First-principles data

Within PBEsol, NbZrC2 (space group P4/mmm) is found to have a bulk modulus of 278 GPa.